Calculated properties

Calculations on In3B2SbAs4 [Imm2] (-3.6% uniaxial strain along [100]) with PET-OMAD-S (machine-learned potential) yield a volume of 22.3 Å³/atom.
Calculations on Pt [R-3m] (-2% biaxial strain in the (0001) plane) with optB88-vdW yield a density of states within about 0.2 eV of the Fermi level of 1.567 states/eV per atom and a mean Fermi velocity of 4.206 10⁵ m/s.
With DFT (r2SCAN), we obtain for IrRu3 [Immm] (on the lattice of Fe3Ir) a density of states within about 0.2 eV of the Fermi level of 1.551 states/eV per atom and a mean Fermi velocity of 3.564 10⁵ m/s.
Calculations on Ni3Pd3Co2 [Pmmm] with DFT (PBEsol) yield a bulk modulus of 215 GPa.
With r2SCAN+rVV10, we obtain for Ni2Te [Cmcm] (on the lattice of Ni2Se) a density of states within about 0.2 eV of the Fermi level of 0.938 states/eV per atom.
With DFT (r2SCAN), we obtain for BiK2SbO4 [C2] an energy of formation of -1.57 eV/atom.
With hybrid DFT (HSE06), we obtain for ZnMnZr2 [P4/mmm] (at 7.5 GPa) a computed band gap of 0.00 eV.
With DFT (PBEsol), we obtain for a sheet of WReSeS3 (-1% uniaxial strain along a shortest lattice vector) a density of states within about 0.2 eV of the Fermi level of 0.415 states/eV per atom, an energy relative to the unstrained cell of 1.126 meV/atom and a uniaxial stress, positive in tension of -1.156 N/m.